When L12 VPd3 is calculated with PBEsol+DMFT, the maximum PM-phase persistent d-shell moment is 1.731 Bohr magnetons and the max. d-shell μ_inst is 2.444 Bohr magnetons.
We ran PBEsol+DMFT on Pt5Ni4 (space group C2/m) and found that its maximum PM-phase persistent d-shell moment is 0.369 Bohr magnetons, its max. d-shell μ_inst is 1.063 Bohr magnetons and its quasiparticle mass enhancement 1/Z is 1.627.
When a neutral S vacancy (next to 2 Cu and 2 Rh) in Rh3Cu3S8 (space group R-3m) (28-atom cell) is calculated with PBEsol+DMFT, the maximum PM-phase persistent d-shell moment is 0.069 Bohr magnetons and the max. d-shell μ_inst is 1.219 Bohr magnetons.
When Ni2In3 (space group P-3m1) is calculated with PBEsol+DMFT, the maximum PM-phase persistent d-shell moment is 0.042 Bohr magnetons and the max. d-shell μ_inst is 0.953 Bohr magnetons.
When a neutral vacant C site in CrNbCN (space group P4/mmm) (32-atom supercell) is calculated with PBEsol+DMFT, the maximum PM-phase persistent d-shell moment is 2.409 Bohr magnetons and the max. d-shell μ_inst is 2.839 Bohr magnetons.
When La2FeCoSn2N2 (space group P-4m2) is calculated with PBEsol+DMFT, the maximum PM-phase persistent d-shell moment is 1.955 Bohr magnetons, the max. d-shell μ_inst is 2.328 Bohr magnetons and the quasiparticle mass enhancement 1/Z is 2.748.
When RuCo4Cu4 (space group I4/mmm) is calculated with PBEsol+DMFT, the maximum PM-phase persistent d-shell moment is 1.008 Bohr magnetons, the max. d-shell μ_inst is 1.664 Bohr magnetons and the quasiparticle mass enhancement 1/Z is 2.361.
When a (010)-oriented surface of LiVTiSe4 (space group Cm) (5.2 Å thick film) is calculated with PBEsol+DMFT, the maximum PM-phase persistent d-shell moment is 1.888 Bohr magnetons and the max. d-shell μ_inst is 2.347 Bohr magnetons.
When a (110)-oriented surface of Mn2ZnGa (space group Fm-3m) (6.2 Å thick film) is calculated with PBEsol+DMFT, the maximum PM-phase persistent d-shell moment is 3.639 Bohr magnetons and the max. d-shell μ_inst is 3.746 Bohr magnetons.
When C substituting for P (next to 2 Co, 1 Fe and 1 P) in FeCoP4 (space group P2/m) (1 in 16) is calculated with PBEsol+DMFT, the maximum PM-phase persistent d-shell moment is 0.217 Bohr magnetons and the max. d-shell μ_inst is 1.593 Bohr magnetons.
When the (10-10) surface of La3RhAl3Sn2 (space group P-62m) (6.4 Å film) is calculated with PBEsol+DMFT, the maximum PM-phase persistent d-shell moment is 0.038 Bohr magnetons, the max. d-shell μ_inst is 1.198 Bohr magnetons and the quasiparticle mass enhancement 1/Z is 1.007.
When the (110) surface of CoNiCu3 (space group I4mm) (3.5 Å film) is calculated with PBEsol+DMFT, the maximum PM-phase persistent d-shell moment is 1.652 Bohr magnetons and the max. d-shell μ_inst is 1.867 Bohr magnetons.